Computed values

With DFT (r2SCAN), we obtain for orthorhombic TaMoCo₂ in #65 an isotropic aggregate VS of 2.560 km/s and a Debye temperature from elastic constants of 362.3 K.
With MACE-MPA-0 (machine-learned potential), we obtain for orthorhombic Zr₆MnFe₂Rh₃ in #65 an isotropic aggregate VS of 2.404 km/s and a Debye temperature from elastic constants of 313.4 K.